DFT results

* Ca3MgTe4 (space group #166): DFT (r2SCAN) incompressibility 42 GPa
* LiTeO2Br (space group #11): DFT (r2SCAN) incompressibility 42 GPa
* ZnPdSeO6 (space group #163): r2SCAN+rVV10 incompressibility 164 GPa
* Li3AlF6 (space group Pna21): DFT (r2SCAN) incompressibility 67 GPa
* Mn6Co5Ga (space group #156): DFT (r2SCAN) incompressibility 161 GPa
* InAlN2 (space group #26): DFT (r2SCAN) incompressibility 172 GPa
* MoTe (space group #176): DFT (r2SCAN) incompressibility 19 GPa
* MgFePt6 (space group #123): DFT (r2SCAN) incompressibility 225 GPa